First-principles data

r2SCAN+rVV10 predicts that the reaction O-H* + Ru(acac)2(CO)2 → O-Ru(acac)(CO)2* + Hacac (Ru(acac)2(CO)2 = bis(acetylacetonato)dicarbonylruthenium) at a full inhibitor layer of bis(dimethylamino)dimethylsilane (bound by SiMe2(NMe2)2 + H* → SiC4H12N* + C2H7N; 2.1 per nm²) on amorphous SiO$_2$ surface bearing 4.1 OH groups per nm² (A = 1.45 nm² per cell) (remark: not checked against measurements; one patch of a glass that a learned potential made; the slab has a lower form) has a reaction energy to the adsorbed products, relative to the separated reactants of 0.43 eV and a ΔE$_r$ for non-interacting reactants going to non-interacting products of 1.64 eV.
rev-vdW-DF2 gives the reaction Ta(NH2)F5* → TaF5* + NH2* on N-terminated ε-TaN(10-11) (remark: this method puts whole depositions too far uphill; a bond is so stretched that an adsorbate may be little more than its pieces) a surface reaction energy ΔE, each adsorbate in its own cell of -1.21 eV.
RPBE//rev-vdW-DF2 predicts that the reaction CH3C(O)CC(CH3)O* → CH3CCC(CH3)O* + O* on Al/Rh-terminated RhAl(110) (remark: not checked against measurements) has a surface reaction energy ΔE, each adsorbate in its own cell of -0.08 eV.
r2SCAN+rVV10 predicts that the reaction MoCl5 → MoCl4* + Cl* at a full inhibitor layer of methanesulfonic acid (bound by MeSO3H + OH* → CH3SO3* + H2O; 3.6 per nm²) on amorphous Al2O3 with 7.2 OH per nm² (1.11 nm² cell) (remark: not checked against measurements; a surface atom is drawn up, over an unknown barrier; one patch of a glass that a learned potential made; the slab has a lower form) has a reaction energy to the adsorbed products, relative to the separated reactants of -0.14 eV.
optB88-vdW//r2SCAN+rVV10 gives the reaction O-H* + HfCl4 → O-HfCl3* + HCl on amorphous HfO2 with 6.7 OH per nm² (1.19 nm² cell) (remark: not checked against measurements; one patch of a glass that a learned potential made) a reaction energy to the adsorbed products, relative to the separated reactants of -1.61 eV, a ΔE$_r$ for non-interacting reactants going to non-interacting products of -1.35 eV and an E$_{des}$ of the gaseous product of 0.26 eV.
rev-vdW-DF2 gives the surface reaction MoO$_2$Cl$_2$* + Si* ⟶ MoO$_2$Cl* + SiCl* on the Mo(111) slab (remark: this method puts whole depositions too far uphill) a surface reaction energy ΔE, each adsorbate in its own cell of 0.66 eV.
RPBE//rev-vdW-DF2 gives CHC_ads → C2_ads + H_ads on silicon-terminated TiSi$_2$(111) with the C54 structure (remark: not checked against measurements) a surface reaction energy ΔE, each adsorbate in its own cell of 0.47 eV.
r2SCAN+rVV10 predicts that the reaction Si-O + H2O → Si-OH + H-O of one molecule with one Si-O bond in amorphous SiO$_2$ (OH/Si = 1/6, modeled as Si$_{36}$O$_{75}$H$_6$) (breaking one 1.64 Å bond, chosen for its low saddle-point energy, between an attacked Si with 4 O ligands and a leaving O linking 2 Si at an angle of 120°) (remark: this method missed its lab check on reaction energies; the glass is a bond-switching model) has an energy of reaction from the separated gas molecule and glass, negative when energetically favored of -0.50 eV.
RPBE//rev-vdW-DF2 gives the carbon-depositing step CNH$_2$* → NH$_2$* + C* on the (110) face of tungsten (remark: not checked against measurements) a surface reaction energy ΔE, each adsorbate in its own cell of -0.69 eV.
r2SCAN+rVV10//rev-vdW-DF2 gives the reaction CH3CH2OH* → CH3CH2O* + H* on Ru(0001) (remark: not checked against measurements) a surface reaction energy ΔE, each adsorbate in its own cell of -0.83 eV.
rev-vdW-DF2//r2SCAN+rVV10 gives the reaction BuSH → SBu* + H* (by S-H scission; BuSH = butanethiol) on pristine Co(0001) (A = 0.84 nm² per cell) (remark: not checked against measurements) a reaction energy to the adsorbed products, relative to the separated reactants of -2.42 eV.
r2SCAN+rVV10 gives the reaction O-H* + SiH2Cl2 → O-SiH2Cl* + HCl (first ligand exchange) on hydroxylated wurtzite ZnO(0001) with 5.6 bridging OH/nm² (A = 1.08 nm² per surface cell) (remark: not checked against measurements; the polar slab has an unscreened field) an E(separated products, best site found) − E(separated reactants) of -0.76 eV.
r2SCAN+rVV10//rev-vdW-DF2 predicts that the reaction Ni(acac)* → Ni(CH3C(O)CHC(CH2)O)* + H* on Ni(111) (acac: acetylacetonate) (remark: this method puts whole depositions too far uphill) has a surface reaction energy ΔE, each adsorbate in its own cell of -0.41 eV.
optB88-vdW//rev-vdW-DF2 gives Br loss from SiBr$_3$I* to give SiBr$_2$I* and Br* on the Si-terminated (10$\bar{1}$1) facet of hexagonal-phase MoSi$_2$ (remark: not checked against measurements; the surface itself rearranges) a surface reaction energy ΔE, each adsorbate in its own cell of -1.24 eV.
optB88-vdW//rev-vdW-DF2 gives Mo(NH)Br_ads → MoBr_ads + NH_ads on Mo$_2$N(001) (β phase, Mo/N surface termination) (remark: this method puts whole depositions too far uphill) a surface reaction energy ΔE, each adsorbate in its own cell of 0.52 eV.
r2SCAN+rVV10//rev-vdW-DF2 gives the reaction CH3CH2OH* → CH2CH2OH* + H* on Rh(111) precovered with 9.9 CO per nm² (1.01 nm² cell) (remark: not checked against measurements; the slab's lower magnetic state isn't used) a surface reaction energy ΔE, each adsorbate in its own cell of 0.36 eV.
r2SCAN+rVV10 predicts that the reaction Cl(g) + H* → HCl(g) (abstraction by a radical) at a surface Si atom on H-covered Si(110) (1.25 nm² cell) (remark: not checked against measurements) has an energy change on going from the separated reactants to the separated products of -1.12 eV, an energy change from separated reactants to products still adsorbed on the surface of -1.33 eV and a desorption energy of the gas-phase product of 0.22 eV.
rev-vdW-DF2 gives surface decomposition of MoO$_2$I$_2$* to MoOI$_2$* + O* on the Si termination of Mo$_5$Si$_3$(110) (remark: this method puts whole depositions too far uphill) a surface reaction energy ΔE, each adsorbate in its own cell of -1.10 eV.
rev-vdW-DF2 gives the reaction CHOH* → HCO* + H* on Si-terminated CoSi2(111) (remark: not checked against measurements) a surface reaction energy ΔE, each adsorbate in its own cell of -0.50 eV.
HSE06-D3(BJ)//r2SCAN+rVV10 with a CCSD(T) cluster correction gives the reaction SnH2* → Sn* + H2(g) (elimination from an adsorbed fragment; the group's H leaves with one of its own H atoms) bridging neighbouring atoms of two dimers in one row (Ge and Ge) on otherwise H-covered Si(001)-2×1, with its top layer of Ge (2.36 nm² cell) (remark: not checked against measurements) a ΔE to the non-interacting products (reaction energy) of 0.40 eV, a ΔE$_r$ to the adsorbed product state, prior to desorption of 0.31 eV and a desorption energy of the gas-phase product of 0.09 eV.
RPBE//rev-vdW-DF2 gives SiClI$_2$(ads) → SiI$_2$(ads) + Cl(ads) on Si-terminated PtSi(011) (axes b < a < c) (remark: not checked against measurements; a bond is so stretched that an adsorbate may be little more than its pieces) a surface reaction energy ΔE, each adsorbate in its own cell of -0.31 eV.
r2SCAN+rVV10//rev-vdW-DF2 gives the reaction CuO(hfac)* → Cu(hfac)* + O* on Cu(111) (hfac: hexafluoroacetylacetonate) (remark: this method puts whole depositions too far uphill) a surface reaction energy ΔE, each adsorbate in its own cell of 0.18 eV.
optB88-vdW//r2SCAN+rVV10 predicts that the reaction Ru(EtCp)2 → C14H17Ru* + H* (by C-H scission, on the surface's metal atoms; Ru(EtCp)2 = bis(ethylcyclopentadienyl)ruthenium) at a full inhibitor layer of thiophene (bound by thiophene → C4H3S* + ½ H2; 3.9 per nm²), less one molecule per cell, on clean TiN (100) facet (A = 1.78 nm² per cell) (remark: not checked against measurements; other bonds change too) has a reaction energy to the adsorbed products, relative to the separated reactants of 0.01 eV.
PBE0-D3(BJ) on r2SCAN+rVV10 geometries predicts that the reaction Ta-O + NH3 → Ta-NH2 + H-O of one molecule with one Ta-O bond in amorphous Ta$_2$O$_5$ network (representative scissile bond of 2.02 Å, attacked Ta center 6-fold coordinated by O, departing O 2-fold by Ta with a bond angle of 167°) (remark: the same calculation in r2SCAN+rVV10 missed its lab check on reaction energies; a learned potential made the glass; other bonds change too; the search is unsure in glasses with a metal; the attacked bond doesn't fully break) has an energy of reaction from the separated gas molecule and glass, negative when energetically favored of 0.89 eV.